Boltzmann equation in the hybrid HSE06 run on Mg3NiO4 (Pm-3m), temperature: 600 finished: mean width of the phonons, as a share of their frequency, at 600 K by the Boltzmann equation in HSE06 = 2.48 %, share of the lattice thermal conductivity that is tunnelling between modes at 600 K by the Boltzmann equation in HSE06 = 5.11 %
Boltzmann equation in the hybrid HSE06 run on tetragonal ZrTe₄ (P4/mcc), temperature: 600 finished: mean width of the phonons, as a share of their frequency, at 600 K by the Boltzmann equation in HSE06 = 2.77 %